According to r²SCAN-D4//ωB97X-D3(BJ), the gas-phase dissociative ionization e⁻ + PH2(NEt2) → PH2 + NEt2⁺ (rearranged) + 2 e⁻ (remark: not checked against measurements) has an E_th (thermochemical, 0 K) of 7.67 eV.